Simulation summary

We ran r2SCAN+rVV10 on a surface Ti atom (bonded to 5 O, and to I of the adsorbate; 0.6 Å below the adsorbate-free surface's top heavy atom) beside reacted SiH2I2 (split into H2ISi (on O and Ti) and I (on Ti)) on clean (101)-oriented anatase-type TiO₂ surface (at a coverage of 0.86/nm²) (remark: other products may be lower) and found that its smallest bonded Ti–O distance is 1.91 Å, its Ti-O bond length (max) is 2.12 Å and its bond length between surface Ti and adsorbate I is 2.70 Å.